Simulation summary

Task: estimate the HSE result for the complex of F with a Si dangling bond (three Si neighbors) in the vicinity of the Si(001)/HfSiO₄ interface (0.7 Å below the upper HfSiO₄/Si(001) interface (interface 1), in the Si) (remark: one site in one model; the site was built around H, so may be tight; a lower structure may be missing; not checked against measurements).
Answer: passivation reaction energy (negative if exothermic) exchanging atoms with F2 molecules (Fermi level at mid-gap of Si) -4.69 eV and passivation reaction energy (negative if exothermic) from HF, releasing 1/2 H2 (Fermi level at mid-gap of Si) -1.79 eV